DFT results

* TiNiPt2AlGa (Amm2): r2SCAN+rVV10 (remark: doubtful: it includes the strain energy of another functional's geometry) energy relative to the Pmm2 ordering with 0% unlike pairs 3.952 meV per atom
* Nb2WReS8 (Pm): HSE06 (remark: doubtful: it includes the strain energy of another functional's geometry) energy relative to the Pmm2 ordering with 0% unlike pairs -120.4 meV per atom